First-principles data

crystal	space group	system	method	remark	result
clean h-La₂O₃(0001) surface	-	band of the symmetric C-H stretch of CH3 bonded to Si (3 modes per cell) at the reacting site after the step SiMe3(NMe2) → SiMe3* + NMe2*, in-plane cell area of 1.2 nm²	rev-vdW-DF2	not checked against measurements; the product may have lower forms	infrared intensity per cell for polarization perpendicular to the surface 3.5 km/mol
reaction H2* + Cl* → HCl* + H* on Al-terminated Al3Ti(110) precovered with 11.4 Cl per nm²	-	in-plane cell area 1.4 nm²	rev-vdW-DF2	the layer has a lower arrangement that the search missed; the barrier may be far too high, as the path may not begin at the reactant's lowest pose; the surface itself rearranges; the layer rearranges into a higher form than its reference, and a lower one may exist; may include a further rebuilding of the surface; a lower path, on which other bonds change too, may exist; a lower path may have been missed	breaking H–H bond length in the transition state 1.16 Å; TS H···Cl distance (bond formation) 1.43 Å; ν‡ (magnitude of the imaginary frequency, fixed slab) 142 cm^-1; transition-state net Bader charge of the adsorbate -0.78 e; E_ZPE(TS) − E_ZPE(IS) 0.03 eV
a-In-Zn-O (cation ratio In:Zn = 1:2)	-	O atom (bonded to 3 In and 1 Zn; to 2 In and 1 Zn without the defect; 3.97 Å from the defect) at interstitial H (charge -1; as a hydroxyl; nearest metals In at 2.4 Å, Zn at 2.5 Å, Zn at 2.5 Å, In at 2.6 Å and Zn at 3.4 Å)	DFT (r2SCAN)	not checked against measurements; a learned potential made the glass; it may ionize in a larger cell; metals trap two of the electrons, and in HSE06 such forms are almost never as stable as charge +1; without the cell's charged background, about 0.2 eV higher per unit of positive charge; with the core hole its sign may differ	initial-state O 1s core-level binding energy shift relative to the O average in the defect-free film 0.50 eV; change in the atom's initial-state O 1s binding energy on introducing the defect 0.29 eV
HfZrO₄	Pc	Ta–Ga defect pair (Ta_{Hf}–Ga_{Hf}), polar orthorhombic phase, Hf and Zr in alternate (001) planes, charge +1, spin 1/2, about C1 symmetry, nucleus: Ta with 7 O at 1.92 to 2.27 Å, part of the defect, 4.22 Å from the atom with the most spin	hybrid DFT (HSE06)	a lower, rearranged state exists	spin density integrated over the atom's Voronoi cell 0.000 electrons
Re	P63/mmc	Cr migration by the vacancy mechanism, on Re's site, paired with a vacancy of Re	PBEsol on r²SCAN geometries	-	Cr magnetic moment in the lowest-energy configuration 0 μB
monoclinic ZrO₂	-	Ga–Al defect pair (Ga_{Zr}–Al_{Zr}), charge -1, spin 1/2, about C1 symmetry, nucleus: Ga with 4 O at 1.91 to 1.93 Å, part of the defect, 2.69 Å from the atom with the most spin	PBEsol on HSE06 geometries	this charge is never the stable one; the isotropic part lacks core polarization	⁶⁹Ga isotropic hyperfine coupling -26.7 MHz; b(⁶⁹Ga) (axial hf term, A∥ = a + 2b) -0.40 MHz
InF3(01-12)	-	top In atom (originally bonded to 6 F) carrying 2 PEt3, 1.17 nm² cell	r²SCAN+rVV10	a state may be metastable; crowded by its periodic images	Bader charge q of the indium atom 1.77 e; Σq_Bader over the ligands 0.75 e; In atom outward displacement 3.06 Å; bond length from the In atom to its nearest bonded surface atom 2.12 Å; residual coordination number of the In atom to the surface 3
V_O–H complex near the a-La₂O₃/a-SiO₂ interface	-	1.8 Å deep in a-La₂O₃, measured from interface 1	hybrid DFT (HSE06)	one site in one model; a metastable level; the glass itself may hold the carrier; the passivant doesn't stay bonded at the defect; a nearby site is lower; a lower state of another sort isn't counted; includes a wider rearrangement of the stack; an unsure charge correction; this method missed its lab check	E_t − E_v (+3/+2), a-La₂O₃ 4.48 eV
an N vacancy with added H near the interface of SiO2 on the polar faces of Al0.25Ga0.75N	-	1.3 Å into the Al0.25Ga0.75N from interface 1, the metal face, (0001), of Al0.25Ga0.75N against SiO2	hybrid DFT (HSE06)	one site in one model; the passivant doesn't stay bonded at the defect; the defect moves or rebonds away from this site; its depth differs with its charge	net magnetic moment (spin only) in charge state +2 0.00 μB; distance from the H atom to its nearest bonded neighbor, O, in the +2 charge state 0.976 Å; IAO-based partial atomic charge on H at total charge +2 0.42 e
bare Pt(111)	-	Cl atom (bonded to 3 Pt of the surface; one of 2 alike) of the adsorbed product of the step TiCl3* → TiCl2* + Cl* (earlier: TiCl4 dissociates at its bond to Cl), coverage 0.94 per nm²	r²SCAN ΔSCF on r²SCAN+rVV10 geometries	not checked against measurements; the program warned about the relaxation's electronic state; the product may have lower forms	BE(Cl 2p3/2) + Φ(adsorbate-free surface) − BE(Cl 2p3/2, Cl bonded to Ti in TiCl₄ gas) -1.93 eV; Cl 2p3/2 BE shift, initial-state part (adsorbate-free surface WF added, reference: Cl bonded to Ti in gas-phase TiCl₄) 1.29 eV; Cl 2p3/2 BE shift due to final-state effects, referenced to Cl bound to Ti in TiCl₄ vapor (WF of the adsorbate-free surface added to the BE) -3.22 eV
amorphous In-Ga-Zn oxide (In:Ga:Zn = 1:4:1)	-	O atom (bonded to 2 Ga and 2 Zn; 2.87 Å from the defect) at interstitial H (charge +1; as a hydroxyl; nearest metals Ga at 2.3 Å, Zn at 2.4 Å, Zn at 2.4 Å, Ga at 2.7 Å and Ga at 3.0 Å)	HSE06 on r²SCAN geometries	such values missed their lab check; a learned potential made the glass	¹⁷O quadrupolar coupling constant C_Q 4.48 MHz
amorphous phase of In-Ga-Zn-O with 2:1:2 cation stoichiometry	-	O atom (bonded to 1 In and 3 Zn; 2.95 Å from the defect) at interstitial H (charge -1; as H on metal; nearest metals Zn at 1.7 Å, Zn at 1.7 Å, In at 3.2 Å, In at 3.2 Å and Zn at 3.5 Å)	LAK on r²SCAN geometries	such values missed their lab check; a learned potential made the glass; usually not the lowest form at this charge	¹⁷O quadrupolar coupling constant C_Q 2.12 MHz
the first intermediate in the aqueous cleavage of the Si-O bond of SiF3-OSi(OH)3 (a cluster model of SiO2) by HF2⁻	-	6 further explicit waters, etchant at 1 mol/L, associative path; at this point: adduct	B3LYP-D4/C-PCM	-	Si–O(leaving group) distance 1.636 Å
β-Ga₂O₃	-	Li–Al defect pair (Li_{Ga}–Al_{Ga}), defect charge -2, Ga site with CN = 6, host d(Ga–O) = 1.94–2.07 Å	DFT (r2SCAN)	such values missed their lab check	initial-state ΔBE(O 1s) vs. defect-free crystal (single atom at r = 1.2 Å from defect center) -1.98 eV; initial-state ΔBE(O 1s) vs. defect-free crystal (single atom at r = 1.5 Å from defect center) -1.55 eV; initial-state ΔBE(O 1s) vs. defect-free crystal (single atom at r = 2.4 Å from defect center) -0.78 eV; initial-state O 1s core-level binding-energy shift relative to the perfect crystal (single atom 2.5 Å from the defect center, lower value of the 2 inequivalent sites at that distance) -1.64 eV; initial-state chemical shift of the oxygen 1s binding energy, referenced to the perfect lattice, for the atom with the higher value of 2 distinct kinds lying 2.5 Å from the centre of the defect -0.86 eV; initial-state ΔBE(O 1s) vs. defect-free crystal (single atom at r = 2.6 Å from defect center) -1.41 eV
a-In-Zn-O (cation ratio In:Zn = 1:1)	-	Zn atom (bonded to 4 O; 2.47 Å from the defect) at interstitial H (charge -1; as a hydroxyl; nearest metals Zn at 2.4 Å, Zn at 2.5 Å, Zn at 2.8 Å, Zn at 2.8 Å and Zn at 2.8 Å)	LAK on r²SCAN geometries	such values missed their lab check; a learned potential made the glass; it may ionize in a larger cell; metals trap two of the electrons, and in HSE06 such forms are almost never as stable as charge +1	C_Q (e²qQ/h) of ⁶⁷Zn 25.1 MHz
Al₈SbAs₇	F-43m	substitutional Cl on the As site, ordered alloy, 24g site, 4 Al neighbours at a mean 2.47 Å	hybrid DFT (HSE06)	-	most positive stable charge state 2 e; q_min (lowest stable charge state) 0.00 e